Calculated properties

[DFT (r2SCAN)] arsenopyrite-type CoSb2: volume = 20.1 Å³ per atom
[r2SCAN+rVV10] CaMgBi (No. 139): volume = 27.9 Å³ per atom